Simulation summary

1. Ba2CuWO6 (I4/mmm), at 600 K: DFT-r2SCAN lattice thermal conductivity (a) 3.0 W/(m K), lattice thermal conductivity (b) 3.0 W/(m K), lattice thermal conductivity (c) 1.8 W/(m K)
2. Ba3Sn2 (P43212), T = 600 K: DFT-r2SCAN lattice thermal conductivity 0.43 W/(m K), isotopically pure lattice thermal conductivity 0.43 W/(m K), lattice thermal conductivity in 100 nm grains 0.39 W/(m K), lattice thermal diffusivity 0.42 mm²/s, isochoric heat capacity 1.03 MJ/(m³ K), heat capacity weighted anharmonic linewidth percent of frequency 4.8
3. AgMnF6 (P-1), T = 300 K: r2SCAN+U lattice thermal conductivity 3.0 W/(m K), isotopically pure lattice thermal conductivity 3.0 W/(m K), lattice thermal conductivity in 100 nm grains 2.5 W/(m K), lattice thermal diffusivity 1.1 mm²/s, isochoric heat capacity 2.67 MJ/(m³ K), heat capacity weighted anharmonic linewidth percent of frequency 4.0
4. La2FeAlO6 (R-3), T = 300 K: r2SCAN+U lattice thermal conductivity 3.6 W/(m K), isotopically pure lattice thermal conductivity 3.6 W/(m K), lattice thermal conductivity in 100 nm grains 3.2 W/(m K), lattice thermal diffusivity 1.3 mm²/s, isochoric heat capacity 2.81 MJ/(m³ K), heat capacity weighted anharmonic linewidth percent of frequency 3.0
5. dolomite-type CaCo(CO3)2, T = 300 K: r2SCAN+U lattice thermal conductivity (a) 6.0 W/(m K), lattice thermal conductivity (b) 6.0 W/(m K), lattice thermal conductivity (c) 5.0 W/(m K)
6. BaIn2Te4 (Cccm), at 600 K: r2SCAN+rVV10 lattice thermal conductivity (a) 0.99 W/(m K), lattice thermal conductivity (b) 0.62 W/(m K), lattice thermal conductivity (c) 0.59 W/(m K)
7. TiTaO4 (I41md), at 300 K: r2SCAN+U lattice thermal conductivity 9.8 W/(m K), isotopically pure lattice thermal conductivity 9.8 W/(m K), lattice thermal conductivity in 100 nm grains 6.0 W/(m K), lattice thermal diffusivity 3.6 mm²/s, isochoric heat capacity 2.75 MJ/(m³ K), heat capacity weighted anharmonic linewidth percent of frequency 1.9
8. La3MgAlSe7 (P63), T = 600 K: r2SCAN+rVV10 lattice thermal conductivity (a) 0.70 W/(m K), lattice thermal conductivity (b) 0.70 W/(m K), lattice thermal conductivity (c) 1.1 W/(m K)